{"formula": "Ta2NbGe", "sg": "Cmcm, #63", "xc": "DFT-r2SCAN", "unscreened Drude plasma frequency ħω_p [eV]": 3.55, "smallest principal Drude plasma energy ħω_p [eV]": 3.21, "lowest plasmon frequency [eV]": 20.72, "solar absorptance αs (opaque) [%]": 43, "visible light transmittance of a 10 nm film [%]": 20, "bandwidth of hyperbolic dispersion [eV]": 0.00}